Q: What does ωB97M-V//ωB97X-D3(BJ) give for the reactant complex of the gas-phase reaction RuO4 + SiF(OSiH3)3 → RuO3(OSi(OSiH3)3)F (singlet; second reactant: a molecular model of a fluoride; surface modeled: silica) (remark: not checked against measurements)?
A: The relative enthalpy at 298 K (vs. separated reactants) is -19.2 kJ/mol.